Calculated properties

Task: estimate the DD-r2SCANH result for Mg₂OS in Pmmn.
Answer: theoretical largest spacing between adjacent energy levels near the Fermi level 5.396 eV and theoretical energy gap between occupied and unoccupied states 5.396 eV

Q: What does HSE06 give for tin on the aluminum site (site 2 of 2) in ordered In₀.₅Ga₀.₁₂₅Al₀.₃₇₅P in Cm (site fraction 1/6)?
A: The theoretical largest spacing between adjacent energy levels near the Fermi level is 1.748 eV and the theoretical energy gap between occupied and unoccupied states is 0.000 eV.